Q: What does TASK give for SrMg₂As₂ (space group P3̄m1, no. 164)?
A: The computed smallest direct gap is 3.320 eV.